At the PBEsol level, trigonal Zn$_2$SnS$_2$Se (P3m1) shows a lowest optical phonon at the zone centre (negative if imaginary) of 14.76 cm⁻¹.
According to r2SCAN+rVV10, LuCoPO (P4/nmm) (+1.5% biaxial strain in the (001) plane, other dimensions held) has a calculated band gap of 0.00 eV.